{"compound": "gas-phase dissociation RhCp(C4H6) → RhCp + 1,3-C4H6", "system": "ligand: butadiene", "method": "r2SCAN-D4//ωB97X-D3(BJ)", "remark": "not checked against measurements", "BDE(0 K) [eV]": 3.53}
{"compound": "gas-phase dissociation MoCp(CO) → MoCp + CO", "method": "ωB97M-V//ωB97X-D3(BJ)", "remark": "not checked against measurements; a ground state's spin is unsure", "BDE(0 K) [eV]": 2.04}
{"compound": "gas-phase SiF2ClI fragmenting into SiF2Cl and atomic iodine", "method": "r2SCAN-D4//ωB97X-D3(BJ)", "remark": "not checked against measurements", "BDE(0 K) [eV]": 3.20}
{"compound": "gas-phase dissociation ZnMe2(PH3) → ZnMe2 + PH3", "method": "PBE0-D3(BJ)//ωB97X-D3(BJ)", "remark": "not checked against measurements", "BDE(0 K) [eV]": 0.09}
{"compound": "the gas-phase dissociation TiMe3 → TiMe2 + CH3", "method": "PBE0-D3(BJ)//ωB97X-D3(BJ)", "remark": "not checked against measurements", "BDE(0 K) [eV]": 2.67}
{"compound": "gas-phase SiFBr2I fragmenting into SiFBrI and atomic bromine", "method": "B2GP-PLYP-D3(BJ)//ωB97X-D3(BJ)", "remark": "not checked against measurements", "BDE(0 K) [eV]": 3.81}
{"compound": "gas-phase CFBr2I fragmenting into CFBr2 and atomic iodine", "method": "ωB97M-V//ωB97X-D3(BJ)", "remark": "not checked against measurements", "BDE(0 K) [eV]": 1.82}
{"compound": "gas-phase dissociation TiF(NMe2) → TiF + NMe2", "method": "r2SCAN-D4//ωB97X-D3(BJ)", "remark": "not checked against measurements", "BDE(0 K) [eV]": 3.48}
{"compound": "gas-phase dissociation In(O)Me → InO + CH3", "method": "PBE0-D3(BJ)//ωB97X-D3(BJ)", "remark": "not checked against measurements", "BDE(0 K) [eV]": 2.14}
{"compound": "the gas-phase dissociation VO(NH2) → VO + NH2", "method": "B2GP-PLYP-D3(BJ)//ωB97X-D3(BJ)", "remark": "not checked against measurements", "BDE(0 K) [eV]": 3.29}
{"compound": "gas-phase dissociation OsMe → Os + CH3", "method": "r2SCAN-D4//ωB97X-D3(BJ)", "remark": "not checked against measurements", "BDE(0 K) [eV]": 2.70}
{"compound": "the gas-phase dissociation GaMe2(CH2tBu) → GaMe2 + CH2tBu", "method": "ωB97M-V//ωB97X-D3(BJ)", "remark": "not checked against measurements", "BDE(0 K) [eV]": 3.13}
{"compound": "the gas-phase dissociation HfF4(NHMe2) → HfF4 + HNMe2", "method": "PBE0-D3(BJ)//ωB97X-D3(BJ)", "remark": "not checked against measurements", "BDE(0 K) [eV]": 1.14}
{"compound": "gas-phase WCl(OH) fragmenting into W(OH) and atomic chlorine", "method": "PBE0-D3(BJ)//ωB97X-D3(BJ)", "remark": "not checked against measurements; a ground state's spin is unsure", "BDE(0 K) [eV]": 4.84}
{"compound": "gas-phase dissociation GaMe2I → GaMe2 + I", "method": "CCSD(T)//ωB97X-D3(BJ)", "remark": "not checked against measurements", "BDE(0 K) [eV]": 3.42}
{"compound": "gas-phase dissociation AlH(NHMe) → Al(NHMe) + H", "method": "r2SCAN-D4//ωB97X-D3(BJ)", "remark": "not checked against measurements", "BDE(0 K) [eV]": 2.02}
{"compound": "gas-phase ScCl2(NCO) fragmenting into ScCl(NCO) and atomic chlorine", "method": "ωB97M-V//ωB97X-D3(BJ)", "remark": "not checked against measurements", "BDE(0 K) [eV]": 5.19}
{"compound": "gas-phase bond fission Si2Cl6 → 2 SiCl3", "method": "r2SCAN-D4//ωB97X-D3(BJ)", "remark": "not checked against measurements", "BDE(0 K) [eV]": 3.00}
{"compound": "gas-phase dissociation In(C5Me5)Me2 → In(C5Me5)Me + CH3", "method": "r2SCAN-D4//ωB97X-D3(BJ)", "remark": "not checked against measurements", "BDE(0 K) [eV]": 2.14}
{"compound": "gas-phase W(O)H fragmenting into WH and atomic oxygen", "method": "B2GP-PLYP-D3(BJ)//ωB97X-D3(BJ)", "remark": "not checked against measurements", "BDE(0 K) [eV]": 7.37}
{"compound": "gas-phase SiH2FCl fragmenting into SiH2F and atomic chlorine", "method": "r2SCAN-D4//ωB97X-D3(BJ)", "remark": "not checked against measurements", "BDE(0 K) [eV]": 4.79}
{"compound": "vapor-phase YH2(NH2) splitting into neutral YH2 and NH2 fragments", "method": "r2SCAN-D4//ωB97X-D3(BJ)", "remark": "not checked against measurements", "BDE(0 K) [eV]": 4.18}
{"compound": "gas-phase dissociation SiH2(NEtMe) → SiH(NEtMe) + H", "method": "ωB97M-V//ωB97X-D3(BJ)", "remark": "not checked against measurements", "BDE(0 K) [eV]": 2.04}
{"compound": "vapor-phase Ge(OH)2 splitting into neutral Ge(OH) and OH fragments", "method": "r2SCAN-D4//ωB97X-D3(BJ)", "remark": "not checked against measurements", "BDE(0 K) [eV]": 4.46}
{"compound": "gas-phase HfClBr2 fragmenting into HfClBr and atomic bromine", "method": "CCSD(T)//ωB97X-D3(BJ)", "remark": "not checked against measurements", "BDE(0 K) [eV]": 4.41}
{"compound": "vapor-phase GaCl2(NC4H8) splitting into neutral GaCl2 and NC4H8 fragments", "system": "ligand: pyrrolidino", "method": "PBE0-D3(BJ)//ωB97X-D3(BJ)", "remark": "not checked against measurements", "BDE(0 K) [eV]": 2.94}
{"compound": "the gas-phase dissociation Nb(NtBu)Br3 → Nb(NtBu)Br2 + Br", "method": "PBE0-D3(BJ)//ωB97X-D3(BJ)", "remark": "not checked against measurements", "BDE(0 K) [eV]": 3.93}
{"compound": "gas-phase TiCl3(OCH2CF3) fragmenting into TiCl2(OCH2CF3) and atomic chlorine", "method": "B2GP-PLYP-D3(BJ)//ωB97X-D3(BJ)", "remark": "not checked against measurements", "BDE(0 K) [eV]": 4.08}
{"compound": "gas-phase dissociation PhCHO → C7H5O (SMILES O=[C]c1ccccc1) + H", "system": "parent molecule: benzaldehyde", "method": "PBE0-D3(BJ)//ωB97X-D3(BJ)", "remark": "not checked against measurements", "BDE(0 K) [eV]": 3.73}
{"compound": "the gas-phase dissociation TaCl5(NHMe2) → TaCl4(NHMe2) + Cl", "method": "ωB97M-V//ωB97X-D3(BJ)", "remark": "not checked against measurements", "BDE(0 K) [eV]": 3.56}
{"compound": "gas-phase TaCl(OH) fragmenting into Ta(OH) and atomic chlorine", "method": "B2GP-PLYP-D3(BJ)//ωB97X-D3(BJ)", "remark": "not checked against measurements; a ground state's spin is unsure; spin-contaminated", "BDE(0 K) [eV]": 5.25}
{"compound": "gas-phase SiBr2I fragmenting into SiBr2 and atomic iodine", "method": "r2SCAN-D4//ωB97X-D3(BJ)", "remark": "not checked against measurements", "BDE(0 K) [eV]": 1.72}